Calculated properties

We ran r²SCAN on selenium dissolved at low concentration in zeta-Mn2N and found that its enthalpy of solution of Se substituting for N is 1.10 eV, its heat of solution of selenium on the nitrogen sublattice at the solubility limit is 2.95 eV and its ΔV per Se-for-N substitution is 21.6 Å³.